First-principles data

Task: estimate the harmonic transition-state theory on r2SCAN+rVV10//rev-vdW-DF2 result for dissociation of adsorbed CH₃CCHCCH into CH₂CCHCCH* and H* on Al-terminated NiAl(100) (remark: the same calculation in rev-vdW-DF2 missed its lab check on barriers).
Answer: log10 kf(200 °C) in s⁻¹ 4.8, log10 kf(300 °C) in s⁻¹ 6.2, log10 kf(400 °C) in s⁻¹ 7.2 and log10 of the reverse reaction rate per site in s⁻¹ at unit coverages and 300 °C 4.2

Q: What does r2SCAN+rVV10//rev-vdW-DF2 give for HCOOH adsorbed on Rh(111) precovered with 1.3 (Cp) per nm² (1.57 nm² cell) (remark: the same calculation in rev-vdW-DF2 missed its lab check on clean surfaces; an adsorbed state may be short-lived; the slab's lower magnetic state isn't used; the clean surface's cell may differ in width)?
A: The adsorption energy relative to that on the clean surface (positive = destabilized) is 0.06 eV.

Task: estimate the LAK on r2SCAN geometries result for a Zn atom (bonded to 4 O; 2.80 Å from the defect) at interstitial H (charge +1; as a hydroxyl; nearest metals Zn at 2.4 Å, Zn at 2.4 Å, Zn at 2.5 Å, In at 2.7 Å and Zn at 2.8 Å) in amorphous In-Ga-Zn-O (In:Ga:Zn = 1:1:2) (remark: such values missed their lab check; a learned potential made the glass; includes a lasting rearrangement of the glass; the sign means little, as η is near 1).
Answer: ⁶⁷Zn NMR quadrupolar coupling parameter C_Q -15.9 MHz

Q: What does GGA-PBEsol give for Sc:ZrO₂ in the antipolar Pbca phase, 12.5 cation% Sc, with compensating V_O on 3.12% of O sites (epitaxially strained to the (111) plane of the polar phase at 0% biaxial strain, in its own lowest-energy orientation, single Zr₂₈Sc₄O₆₂ SQS) (remark: not checked against measurements; the polar phase is strongly distorted)?
A: The energy relative to the polar orthorhombic Pca2_1 film is -1.8 meV per formula unit.

Task: estimate the PW6B95-D3(BJ)//ωB97X-D3(BJ) result for the reactant complex of the gas-phase protolysis Al(CH3CH(CH3)O)(CH3)2 + PH3 → Al(CH3CH(CH3)O)(CH3)(PH2) + CH4 (S = 0) (remark: not checked against measurements).
Answer: enthalpy at 298 K with respect to the infinitely separated reactants -37.0 kJ mol⁻¹

Q: What does DD-RSH-CAM give for C incorporated on the Te sublattice in BiSbTe₃ (P2/m) (ordered alloy, substitution at a 1a site surrounded by 4 antimony and 2 bismuth atoms, on average 3.21 Å away)?
A: The nearest-neighbour distance dNN of C (neighbour: Sb), charge -2 is 2.22 angstrom and the distance of the C atom from the lattice site, charge -2 is 0.82 angstrom.

Task: estimate the DD-PBE0 on HSE06 geometries result for Pb on Zr's site in monoclinic ZrO2 (P21/c) (charge +1, spin 1/2, about C1 symmetry, nucleus: Zr with 7 O at 2.08 to 2.23 Å, 2.08 Å from the atom with the most spin).
Answer: quadrupole interaction constant eQV_zz/h for zirconium-91 -34.6 MHz and N↑ − N↓ in the atom's Voronoi cell -0.019 electrons

Q: What does DD-RSH-CAM give for B at an interstitial site in cubic yttria (Ia3̄) (remark: a lower state may be missing; the host's gap may be too wide; this method missed its lab check)?
A: The transition level ε(2−/0) measured from the VBM is 6.10 eV and the transition level ε(2−/0) measured down from the CBM is 0.98 eV.

Q: What does LAK on r2SCAN geometries give for an O atom (bonded to 2 Ga and 1 Zn at 1.81 to 1.95 Å) in amorphous Ga-Zn oxide (Ga:Zn = 1:1) (defect-free, quenched sample 3) (remark: such values missed their lab check; a learned potential made the glass)?
A: The ¹⁷O quadrupole coupling C_Q (eQV_zz/h) is 5.76 MHz.

Q: What does RPBE give for a single Pd adatom at an A step (with a square microfacet) of Al(111) (remark: the same calculation in r2SCAN+rVV10 missed its lab check on barriers; the adatom is metastable, as it's lower once it enters or rearranges the surface)?
A: The upper-terrace diffusion barrier (hopping) is 0.080 eV, the ledge diffusion barrier, hopping at the foot of the step is 0.549 eV, the hopping barrier for interlayer transport down the step, measured from the upper-edge site is 0.576 eV, the ESB for a descending hop (descent transition state relative to terrace transition state) is 0.430 eV, the step-descent barrier by exchange, from the upper step edge is 0.030 eV and the Ehrlich-Schwoebel (ES) barrier, exchange mechanism, as descent saddle minus terrace saddle is -0.116 eV.

Task: estimate the r²SCAN result for an O atom (bonded to 2 In and 2 Zn; 3.47 Å from the defect) at an O vacancy (charge 0; the missing O was bonded to 3 Zn; nearest metals Zn at 1.5 Å, Zn at 1.7 Å, Zn at 1.7 Å, Zn at 2.9 Å and Zn at 3.2 Å) in non-crystalline In-Zn oxide of metal composition In:Zn = 1:2 (remark: not checked against measurements; a learned potential made the glass; with the core hole its sign may differ).
Answer: O 1s binding energy shift without final-state effects, relative to the O average in the defect-free film 0.21 eV and initial-state O 1s core-level shift (CLS) from the same atom's binding energy in the pristine structure -0.13 eV

Q: What does r2SCAN+rVV10 give for ZrO₂:Ba (Pca2₁, 6.25% cation-site substitution, 3.12% of O sites vacant for charge balance) ((001) film, +2% biaxial strain, one Zr₃₀Ba₂O₆₂ SQS, lowest-barrier unconstrained switching path found, 32 f.u.) (remark: not checked against measurements)?
A: The polarisation switching barrier is 39.4 meV per formula unit.

Q: What does PBEsol on r2SCAN+rVV10 geometries give for a ferroelectric Pca2_1 Hf₀.₅Zr₀.₅O₂(001) film sandwiched between W(110) electrodes under short-circuit conditions (8-cation-plane ordered-alloy film, bcc W electrodes strained to the film's in-plane lattice, abrupt monodomain model, P referenced to cubic fluorite, top electrode's interfacial plane replaced by Nb) (remark: not checked against measurements; such voltages were far off in lab checks, mostly with the wrong sign)?
A: The built-in voltage (ΦBn,top − ΦBn,bottom)/q at D = 0 is -0.46 V.

Q: What does ωB97M-V//ωB97X-D3(BJ) give for the gas-phase ligand exchange ZrH2Cl2 + SiH4 → ZrH3Cl + SiH3Cl (remark: not checked against measurements; the saddle lies below the separated products)?
A: The enthalpy barrier at 298 K with respect to the free reactants on the singlet potential energy surface is 100.3 kJ mol⁻¹.

Task: estimate the LAK on r2SCAN geometries result for an O atom (bonded to 3 Ga; 3.19 Å from the defect) at an O vacancy holding one H (charge +1; as H on metal; the missing O was bonded to 1 In and 2 Ga; nearest metals Ga at 1.6 Å, In at 2.3 Å, Ga at 2.7 Å, Ga at 2.9 Å and Ga at 3.2 Å) in non-crystalline In-Ga oxide of metal composition In:Ga = 1:5 (remark: such values missed their lab check; a learned potential made the glass; includes a lasting rearrangement of the glass).
Answer: ¹⁷O quadrupole coupling C_Q (eQV_zz/h) 3.71 MHz

Q: What does r²SCAN give for solute Ge atoms in titanium diboride (P6/mmm) (rich limits from the elemental reference phases or the onset of spontaneous vacancy formation, neglecting secondary compound phases) (remark: this method missed its lab check; may not be converged with the cell's size; this route is in doubt)?
A: The activation energy for Ti-vacancy-mediated diffusion at equilibrium under Ti-rich conditions, referenced to the most stable site is 13.95 eV and the equilibrium activation energy for diffusion by the Ti vacancy mechanism, relative to its most stable site (B-rich limit) is 5.82 eV.